DFT results

TiAgB (Cmcm), +1.2% biaxial strain in the (100) plane by TM => computed electronic band gap 0.0 eV
ZnIn₂ (Cmmm), on the lattice of MgIn2 by HISS => computed electronic band gap 0.0 eV